crystal; case; method; remark; result
β-Si3N4(0001) with 6.0 NH2 and 6.0 NH per nm²; band of the symmetric N-H stretch of NH2 bonded to Si (one mode per cell) at the reacting site after the step Ru(dmbd)(CO)3 → Ru(dmbd)(CO)2* + CO (dmbd = 2,3-dimethylbutadiene), 1.5 nm² cell; PBEsol; the product may have lower forms; mean bond length ⟨r⟩ of the stretching bonds 1.024 Å
α-cristobalite SiO2(101) surface with 4.9 single silanol groups per nm²; "band of the O-H stretch of hydrogen-bonded OH bonded to Si (the lower in wavenumber of 2 such; one mode per cell) at the reacting site after the step O-H* + Hf(OiPr)4 → O-Hf(OiPr)3* + iPrOH, lateral cell size 1.6 nm²"; PBEsol; "another conformer than in r2SCAN+rVV10; the product may have lower forms"; mean bond length ⟨r⟩ of the stretching bonds 1.013 Å
amorphous InGaZnO4 surface carrying 6.9 × 10¹⁴ OH/cm²; "band of the Ga-O stretch of O bonded to Ga, In and Sn (mixed with the Sn-O stretch of O bonded to Ga, In and Sn; one mode per cell) at the reacting site before the step O-SnMe3* + H2O → O-SnMe2(OH)* + CH4 (earlier: SnMe4 binds at O-H and loses Me as CH4), lateral cell size 1.2 nm²"; rev-vdW-DF2; one small patch, and a learned potential made the glass; mean bond length ⟨r⟩ of the stretching bonds 1.862 Å
clean, 2×1-reconstructed (001) face of silicon; band of the antisymmetric Sn-H stretch of SnH3 bonded to Ge (one mode per cell) at the reacting site after the step SnH4(g) → SnH3* + H* (at neighbouring atoms of two dimers in one row (bare Ge and bare Ge)), lateral cell size 2.4 nm²; r²SCAN+rVV10; the product may have lower forms; "mean bond length ⟨r⟩ of the stretching bonds 1.706 Å; Cartesian interatomic force constant along the bond 13.0 eV/Å²"